Computed values

Within r2SCAN on HSE06 geometries, a nearest-neighbor Sn_Ga–Mn_Ga pair in GaN (charge 0, spin 5/2, about C1 symmetry, nucleus: Ga with 4 N at 1.90 to 1.98 Å, 3.23 Å from the atom with the most spin, the higher in isotropic coupling's size of 2 such) (remark: the isotropic part lacks core polarization; in a test radical the isotropic part was over 25% off the all-electron value) is found to have a ⁶⁹Ga isotropic hyperfine coupling of 12.3 MHz and a dipolar hyperfine coupling T(⁶⁹Ga) (A∥ = A_iso + 2T) of 0.60 MHz.